Computed values

crystal & system & functional & remark & log10 kr (s⁻¹, ZPE-corrected, T = 125 °C) & log10 kr (s⁻¹, ZPE-corrected, T = 400 °C) \\
\hline
near-interface Si dangling bond with three O back-bonds at SiO2/Si-strained Si0.75Ge0.25(001) & 3.6 Å into the amorphous SiO2 from interface 2, total charge 0, reaction: Si-H + H2O → Si-OH + H2 & r²SCAN+rVV10 + transition-state theory with a kT/h prefactor & one path at one site in one model; the products have a lower arrangement; not checked against measurements & -12.6 & -2.0 \\
O vacancy in the vicinity of the a-InGaZn4O7/a-Al2O3 interface & 1.4 Å into the amorphous InGaZn4O7 from interface 2, total charge +1, reaction: H in the O vacancy → the vacancy + H on a nearby anion & HISS + transition-state theory with a kT/h prefactor & one path at one site in one model; the products have a lower arrangement; not checked against measurements & 3.7 & 7.7 \\
O vacancy near the interface of orthorhombic Hf0.5Zr0.5O2(100) on amorphous Al2O3 & 0.7 Å into the amorphous Al2O3 from interface 1, total charge +2, reaction: H in the O vacancy + H on a nearby anion → the vacancy + H2 & HISS + transition-state theory with a kT/h prefactor & one path at one site in one model; not checked against measurements & 10.0 & 11.4 \\
near-interface regular oxygen atom, a-Al2O3 on a-InGa3Zn2O8 & 1.2 Å into the amorphous Al2O3 from interface 1, total charge +1, reaction: O-H → H on another O, sought towards the channel's middle & HSE06 + transition-state theory with a kT/h prefactor & one path at one site in one model; the products have a lower arrangement; not checked against measurements & 1.4 & 6.3 \\